First-principles data

Crystal	Space group	System	Method	Calculated E_g [eV]
BaInP	P4/nmm	(100) surface, 11.3 Å film	HSE	0.00
YHf2N3(11-20)	P-3m1	9.7 Å thin film	HSE	0.00